When hexagonal U2Ir3Zn (space group P63/mmc) is calculated with DFT-r2SCAN, the maximum local magnetic moment is 1.79 μB, the magnetization is 0.46 T, the abs(P(E_F)) is 48 % and the ferromagnetic stabilization energy relative to the lowest competing magnetic order is 24 meV per magnetic atom. We ran DFT-r2SCAN on Fe3Ir5B2 (space group P4/mbm) and found that its maximum local magnetic moment is 3.51 μB, its magnetization is 1.17 T, its abs(P(E_F)) is 15 % and its ferromagnetic stabilization energy relative to the lowest competing magnetic order is 23 meV per magnetic atom.